| crystal | case | theory | remark | A_iso(⁹³Nb) [MHz] |
|---|---|---|---|---|
| baddeleyite (O2Zr) | chlorine–niobium defect pair (ClO–NbZr), charge 0, spin 1, on the O site with 3 Zr at a mean 2.09 Å, about C1 symmetry, nucleus: Nb with 6 O at 2.11 to 2.24 Å and 1 Cl at 2.36 Å, part of the defect and with the most spin | r²SCAN on HSE06 geometries | transition-metal guests' couplings missed their lab check; much of the isotropic part may be the PAW potential's error; the PAW potential put a test molecule's isotropic part far off; the orbital term is left out, and may be large; in a test radical the isotropic part was over 25% off the all-electron value | -234 |